DFT-r2SCAN gives the Zr-Co-Zn compound Zr6CoZn5 (Immm, no. 71) a net spin moment of 0.00 μB/atom.
DFT-r2SCAN gives the nickel indium telluride Ni5InTe (P4/mmm, no. 123) a bandgap calculated with spin–orbit coupling (SOC) of 0.00 eV.
GW (G0W0@r2SCAN) predicts that BiOSbSr4 (I4mm, no. 107) has a calculated band gap of 2.01 eV.
r2SCAN+rVV10 gives the uranium tin bromide USnBr6 (P-1, no. 2) a second-order elastic constant C45 of -0.2 GPa, a second-order elastic constant C46 of 0.0 GPa and a second-order elastic constant C56 of 0.5 GPa.
r2SCAN+rVV10 gives orthorhombic GeS2 (Fdd2) an electron DOS effective mass of 3.7 m_e, a conduction band effective density of states N_c at 300 K of 1.8e+20 cm^-3, an energy separation between the two lowest conduction bands of 0.05 eV, an effective mass of a hole (m*_h) of 7.9 m_e, a hole DOS mass m_dh of 9.3 m_e and an effective density of states at the valence band edge at 300 K of 7.1e+20 cm^-3.
r2SCAN+rVV10 predicts that the cesium thallium gallium chloride Cs2TlGaCl6 (Fm-3m, no. 225) has an average Bader charge of Cs of 0.89 e, an average Bader charge of Tl of 0.76 e, an average Bader charge of Ga of 1.68 e and an average Bader charge of Cl of -0.70 e.
r2SCAN+SOC gives SrGaF5 (C2/c) a r2SCAN band gap with spin-orbit coupling of 6.88 eV.
DFT-r2SCAN gives the Sr-Ca-Pt-Sn compound Sr2CaPt4Sn3 (P-4m2, no. 115) a Sr-site V_zz of 1.82 ×10²¹ V/m², a Sr-site field-gradient asymmetry parameter of 0.67, a magnitude of the Sr quadrupole coupling constant of 13.4 MHz, a highest ν_NQR(Sr) of 2.16 MHz, a Ca-site V_zz of 2.86 ×10²¹ V/m² and a Ca-site field-gradient asymmetry parameter of 0.00.
DFT-r2SCAN gives Al2AuCrIr2Ti2 (P-4m2, no. 115) an average Bader charge of Ti of 1.44 e, an average Bader charge of Cr of -0.01 e, an average Bader charge of Ir of -2.61 e, an average Bader charge of Au of -1.34 e and an average Bader charge of Al of 1.84 e.
DFT-r2SCAN predicts that the nickel germanide Ni5Ge (C2/m, no. 12) has a plasma energy ħω_p of 4.70 eV, a √⟨v_F²⟩ of 3.21 ×10⁵ m/s, an interconnect figure of merit ρλ of 9.16 ×10⁻¹⁶ Ω m², a ħω_p,min of 4.20 eV, an ω_p,max of 5.17 eV and a resistivity × MFP along the best axis of 8.59 ×10⁻¹⁶ Ω m².
DFT-r2SCAN predicts that the V-Mn-Zn compound VMn2Zn (P4/mmm, no. 123) has an absorption cross section per particle volume (C_abs/V) for a small sphere immersed in water, 400 to 700 nm of 12 μm²/μm³ and an absorption cross section per particle volume (C_abs/V) for a small sphere immersed in water, 700 to 1350 nm of 6.3 μm²/μm³.
r2SCAN+rVV10 gives C6H4N2O5 (P212121, no. 19) an energy above hull (E_hull) of 557 meV atom⁻¹, a cohesive energy (E_coh) of 4.89 eV per atom and a crystal density of 1.80 g/cm^3.
DFT-r2SCAN gives the calcium lanthanum nickel silicide CaLaNi4Si2 (P-6m2, no. 187) a magnitude of the La quadrupole coupling constant of 98.4 MHz, a highest ν_NQR(La) of 21.1 MHz, a Si-site V_zz of 4.69 ×10²¹ V/m² and a Si-site field-gradient asymmetry parameter of 0.00.
r2SCAN+rVV10 shifted to the HSE06 gap predicts that the rubidium lead gold sulfide RbPbAuS2 (Cmme, no. 67) has a refractive index along the a axis at 589 nm of 2.88, a b-axis refractive index at 589 nm of 2.76 and a real part of the refractive index for E ∥ c at 589 nm of 2.72.
r2SCAN+rVV10 gives AsBa6I3Po2 (C2/m, no. 12) a heat of formation of -1.75 eV per atom.
r2SCAN+rVV10 predicts that C8H14ClN3O4S (P21) has a S-site V_zz of -26.8 ×10²¹ V/m², a S-site field-gradient asymmetry parameter of 0.56, a magnitude of the S quadrupole coupling constant of 44.9 MHz, a highest ν_NQR(S) of 23.6 MHz, a Cl-site V_zz of 3.08 ×10²¹ V/m² and a Cl-site field-gradient asymmetry parameter of 0.39.
DFT-r2SCAN gives NaLi2CuF6 (R3) a mean Na Bader volume of 7.6 Å3, a mean Li Bader volume of 3.0 Å3, a mean Cu Bader volume of 7.0 Å3 and a mean F Bader volume of 14.1 Å3.
r2SCAN+U gives Na2UPuBr8 (P2/m) a calculated band gap of 0.57 eV.
DFT-r2SCAN gives the Zr-Au-Zn compound Zr3Au4Zn4 (Immm, no. 71) a mean Zr Bader volume of 14.8 Å3, a mean Au Bader volume of 22.4 Å3 and a mean Zn Bader volume of 14.5 Å3.
r2SCAN+rVV10 gives BaCu2S3SeSn (P1, no. 1) a mean atomic volume of 24.2 Å³ per atom.
DFT-HSE06 gives BaSr4Au2O8 (I4/mmm) a calculated band gap of 3.02 eV.
DFT-r2SCAN gives F8H2K2Rh (P21/c, no. 14) a number of electrons in occupied 2p states per F atom of 5.6 and a barycentre of the filled part of the F 2p band referenced to the valence band edge E_v of -3.61 eV.
DFT-r2SCAN gives the barium palladium silicide BaPd2Si (Pmmn, no. 59) an average Bader charge of Ba of 1.27 e, an average Bader charge of Pd of -0.72 e and an average Bader charge of Si of 0.16 e.
DFT-r2SCAN gives the Ca-Mg-Ni compound Ca3Mg2Ni13 (R-3m, no. 166) a Mg-site V_zz of 0.62 ×10²¹ V/m², a Mg-site field-gradient asymmetry parameter of 0.00, a magnitude of the Mg quadrupole coupling constant of 3.01 MHz and a highest ν_NQR(Mg) of 0.902 MHz.
DFT-r2SCAN gives ScNi5Al2 (I4/mmm) a DOS at E_F of 0.33 per eV per atom.
DFT-r2SCAN gives the Mn-Pd-Bi compound MnPd4Bi (C2/m, no. 12) a mean Mn Bader volume of 11.8 Å3, a mean Pd Bader volume of 17.1 Å3 and a mean Bi Bader volume of 19.0 Å3.
DFT-r2SCAN predicts that the Fe-Al compound Fe2Al (Immm, no. 71) has a net spin moment of 1.65 μB/atom.
r2SCAN+rVV10 predicts that Br3CdClK2 (Immm, no. 71) has a heat of formation of -1.64 eV per atom.
r2SCAN+U predicts that the lead magnesium neptunium oxide Pb2MgNpO6 (C2/m, no. 12) has a heat of formation of -2.32 eV per atom.
DFT-r2SCAN gives the Li-Tm-Sn compound LiTmSn (P63mc, no. 186) a CIELAB lightness L* of 77, an a* (CIELAB colour) of 1, a b* of 10 and a C* of 10.
r2SCAN+rVV10 shifted to the HSE06 gap predicts that AgAu2PS4 (I222, no. 23) has a long-wavelength refractive index of 2.63, a high-frequency dielectric constant of 6.91, a refractive index at a wavelength of 589 nm of 2.84, an optical birefringence (λ → ∞) of 0.192, a Δn(589 nm) of 0.301 and an energy at which direct absorption first reaches 1 per micrometre of 2.66 eV.
r2SCAN+rVV10 predicts that C2H7N3O3 (Pna21) has a mean C Bader volume of 7.7 Å3, a mean H Bader volume of 2.9 Å3, a mean O Bader volume of 15.2 Å3 and a mean N Bader volume of 12.7 Å3.